At the ωB97M-V/C-PCM//B3LYP-D4 level, the aqueous-phase hydrolysis of the Si-O linkage by water in the Si(OH)F2-OSiH3 cluster representing SiO2 (extra explicit H2O: 2, medium: pure water, mechanism: associative) (remark: this method missed its lab check) shows a Gibbs energy of the product complex relative to the separated reactants (25 °C) of 19.0 kJ/mol.
At the r2SCAN-D4/SMD//B3LYP-D4 level, the aqueous cleavage of the In-O bond of In(OH)2(H2O)-OGa(OH)2(H2O) (a cluster model of an oxide of In, Ga, Zn or Sn, such as IGZO or ITO) by H2O2 (keeping its O-O bond) (3 additional explicit waters, etchant concentration 1 mol/L, via initial coordination of the entering group to the metal) (remark: this method missed its lab check; includes the metal's uptake of water; the metal may hold too few waters; forms with a further bridge, which can be much lower, were left out) shows a Gibbs energy of the product complex relative to the separated reactants (25 °C) of -41.3 kJ/mol.
At the r2SCAN-D4/SMD//B3LYP-D4 level, the oxidation of the Ge–Si bond in GeH(OH)2-SiH3 (a cluster model of SiGe) by aqueous H2O2 in the presence of HCl (3 extra explicit H2O, preassociated etchant at 1 mol/L, multistep oxidation) (remark: this method missed its lab check) shows a Gibbs energy of the product complex relative to the separated reactants (25 °C) of -451.3 kJ/mol.
At the ωB97M-V/SMD//B3LYP-D4 level, the aqueous cleavage of the Si-O bond of the silicon oxynitride cluster model Si(NH2)(OH)2-OSiH3 by HF with HCl (microsolvated by 3 additional H2O, c(preassociated etchant) = 1 mol/L, associative path) (remark: this method missed its lab check) shows a Gibbs energy of the product complex relative to the separated reactants (25 °C) of -37.6 kJ/mol.
According to LC-ωPBE-D3(BJ)/SMD//B3LYP-D4, the Si–N bond-breaking reaction between OH⁻ and a cluster mimicking silicon nitride (Si(OH)3-NHSi(NH2)3) under aqueous conditions (3 added explicit waters, c(etchant) = 1 mol/L, along the associative path) (remark: this method missed its lab check) has a Gibbs energy of the product complex relative to the separated reactants (25 °C) of -34.8 kJ/mol.
At the ωB97M-V/SMD//B3LYP-D4 level, the aqueous cleavage of the Al-O bond of Al(OH)2(H2O)-OSi(OH)3 (a cluster model of a silicate of Al) by acetic acid (3 additional explicit waters, etchant concentration 1 mol/L, via initial coordination of the entering group to the metal) (remark: this method missed its lab check; includes the metal's uptake of water; the metal may hold too few waters; forms with a further bridge, which can be much lower, were left out) shows a Gibbs energy of the product complex relative to the separated reactants (25 °C) of -6.0 kJ/mol.
According to r2SCAN-D4/SMD//B3LYP-D4, Si–Ge bond cleavage in Si(OH)3-Ge(SiH3)3 (a cluster model of SiGe) by F⁻ in aqueous solution (3 added explicit waters, c(etchant) = 1 mol/L, along the associative path) (remark: this method missed its lab check) has a Gibbs energy of the product complex relative to the separated reactants (25 °C) of -57.2 kJ/mol.
At the ωB97M-V/C-PCM//B3LYP-D4 level, the aqueous cleavage of the Si-N bond of SiF2-NH in the ring SiF2NH(SiH2NH) (a cluster model of silicon nitride) by water (3 further explicit waters, in pure water, associative path) (remark: this method missed its lab check) shows a Gibbs energy of the product complex relative to the separated reactants (25 °C) of -114.8 kJ/mol.
At the PBE0-D3(BJ)/SMD//B3LYP-D4 level, the aqueous cleavage of the Si-H bond of Si-H on the dimer of a nine-atom cage cut from Si(100) and capped with H (a cluster model of silicon) by HF with H3O⁺ (1 M pre-complexed etchant, +3 explicit H2O, direct reaction, no adduct formed) (remark: this method missed its lab check; a structure keeps a stray imaginary mode) shows a Gibbs energy of the product complex relative to the separated reactants (25 °C) of -18.3 kJ/mol.
According to r2SCAN-D4/SMD//B3LYP-D4, the cleavage of the V–O bond by aqueous OH⁻ in the VO(OH)2-OVO(OH)2 cluster model of V2O5 (explicit solvation by 3 extra waters, 1 molar etchant, hydrolytic mechanism) (remark: this method missed its lab check; includes the metal's uptake of water; the metal may hold too few waters; forms with a further bridge, which can be much lower, were left out) has a Gibbs energy of the product complex relative to the separated reactants (25 °C) of -55.2 kJ/mol.
According to ωB97M-V/SMD//B3LYP-D4, the cleavage of the Si–Ge bond by aqueous NH2O⁻ in the SiH(OH)2-GeH3 cluster model of SiGe (3 added explicit waters, c(etchant) = 1 mol/L, along the associative path) (remark: this method missed its lab check) has a Gibbs energy of the product complex relative to the separated reactants (25 °C) of -111.3 kJ/mol.
At the ωB97M-V/SMD//B3LYP-D4 level, the Si-N bond-breaking reaction in wet etching of silicon nitride (modeled as a Si(NHSiH3)(OH)2-NHSiH3 cluster) by aqueous HF2⁻ with NH4⁺ (microsolvated by 3 additional H2O, c(preassociated etchant) = 1 mol/L, associative path) (remark: this method missed its lab check) shows a Gibbs energy of the product complex relative to the separated reactants (25 °C) of -18.8 kJ/mol.